| Compound | Case | Functional | Remark | ²H NMR quadrupolar coupling parameter C_Q [MHz] | Electric field gradient asymmetry parameter |
|---|---|---|---|---|---|
| a-Ga2O3 | H atom (of a hydroxyl; nearest O at 0.976 and 1.99 Å; its O has Ga at 1.92 Å (which has 5 O), Ga at 1.96 Å (3 O)) at interstitial H (charge -1; as a hydroxyl; nearest metals Ga at 2.4 Å, Ga at 2.5 Å, Ga at 2.7 Å, Ga at 2.9 Å and Ga at 3.2 Å) | HSE06 on r2SCAN geometries | such values missed their lab check, which had only other elements; a learned potential made the glass; metals trap two of the electrons; includes a lasting rearrangement of the glass | 0.265 | 0.05 |
| amorphous In-Zn oxide (In:Zn = 1:5) | H atom (neighbours Zn at 1.79 Å (which has 3 O), Zn at 1.82 Å (3 O), Zn at 2.00 Å (3 O); nearest O at 2.69 and 2.77 Å) at an O vacancy holding one H (charge -1; as H on metal; the missing O was bonded to 1 In and 3 Zn; nearest metals Zn at 1.8 Å, Zn at 2.0 Å, Zn at 2.2 Å, In at 2.7 Å and Zn at 3.0 Å) | LAK on r2SCAN geometries | such values missed their lab check, which had only other elements; a learned potential made the glass; it may ionize in a larger cell; metals trap two of the electrons, and in HSE06 such forms are almost never as stable as charge +1; includes a lasting rearrangement of the glass | -0.032 | 0.19 |
| a-In2O3 | H atom (of a hydroxyl; nearest O at 0.969 and 2.34 Å; its O has In at 2.35 Å (which has 7 O), In at 2.43 Å (5 O), In at 2.46 Å (5 O)) at interstitial H (charge -1; as a hydroxyl; nearest metals In at 2.6 Å, In at 2.7 Å, In at 2.8 Å, In at 2.8 Å and In at 2.9 Å) | HSE06 on r2SCAN geometries | such values missed their lab check, which had only other elements; a learned potential made the glass; metals trap two of the electrons, and in HSE06 such forms are almost never as stable as charge +1; includes a lasting rearrangement of the glass | 0.300 | 0.03 |
| amorphous mixed oxide of indium, gallium and zinc in the atomic proportions 4:2:3 | H atom (neighbours Ga at 1.56 Å (which has 3 O); nearest O at 2.94 and 2.96 Å) at an O vacancy holding one H (charge -1; as H on metal; the missing O was bonded to 1 In, 1 Ga and 1 Zn; nearest metals Ga at 1.8 Å, Zn at 2.5 Å, In at 2.6 Å, Zn at 3.0 Å and In at 3.5 Å) | LAK on r2SCAN geometries | such values missed their lab check, which had only other elements; a learned potential made the glass; it may ionize in a larger cell; metals trap two of the electrons, and in HSE06 such forms are almost never as stable as charge +1 | 0.081 | 0.08 |
| amorphous GaZnO_x (Ga/Zn = 1/2) | H atom (of a hydroxyl; nearest O at 1.027 and 1.45 Å; its O has Zn at 1.91 Å (which has 4 O), Zn at 2.03 Å (4 O), Zn at 2.19 Å (5 O)) at interstitial H (charge -1; as a hydroxyl; nearest metals Zn at 2.2 Å, Zn at 2.4 Å, Zn at 2.5 Å, Zn at 2.6 Å and Zn at 2.7 Å) | HSE06 on r2SCAN geometries | such values missed their lab check, which had only other elements; a learned potential made the glass; metals trap two of the electrons, and in HSE06 such forms are almost never as stable as charge +1; includes a lasting rearrangement of the glass | 0.133 | 0.17 |
| amorphous InGaO_x (In/Ga = 2/1) | H atom (neighbours In at 1.76 Å (which has 5 O), In at 2.43 Å (6 O); nearest O at 2.41 and 2.65 Å) at an O vacancy holding one H (charge -1; as H on metal; the missing O was bonded to 2 In and 1 Ga; nearest metals In at 1.6 Å, Ga at 1.8 Å, In at 2.2 Å, In at 3.5 Å and In at 3.5 Å) | LAK on r2SCAN geometries | such values missed their lab check, which had only other elements; a learned potential made the glass; it may ionize in a larger cell; metals trap two of the electrons, and in HSE06 such forms are almost never as stable as charge +1 | 0.051 | 0.11 |
| amorphous In-Zn oxide (In:Zn = 1:2) | H atom (neighbours Zn at 1.65 Å (which has 3 O), In at 2.00 Å (5 O), In at 2.17 Å (4 O); nearest O at 2.61 and 2.86 Å) at an O vacancy holding two H (charge +2; as one H on metal and a hydroxyl; the missing O was bonded to 2 In and 1 Zn; nearest metals Zn at 1.9 Å, In at 2.0 Å, In at 2.0 Å, In at 3.2 Å and Zn at 3.9 Å) | DFT (r2SCAN) | such values missed their lab check, which had only other elements; a learned potential made the glass | 0.049 | 0.83 |
| amorphous In-Ga-Zn oxide (In:Ga:Zn = 5:1:6) | H atom (of a hydroxyl; nearest O at 0.991 and 1.80 Å; its O has Zn at 1.96 Å (which has 4 O), Ga at 2.15 Å (5 O), In at 2.31 Å (5 O)) at interstitial H (charge -1; as a hydroxyl; nearest metals Ga at 2.4 Å, In at 2.5 Å, Ga at 2.5 Å, Zn at 2.6 Å and Zn at 2.6 Å) | HSE06 on r2SCAN geometries | such values missed their lab check, which had only other elements; a learned potential made the glass; it may ionize in a larger cell; metals trap two of the electrons, and in HSE06 such forms are almost never as stable as charge +1; includes a lasting rearrangement of the glass | 0.220 | 0.04 |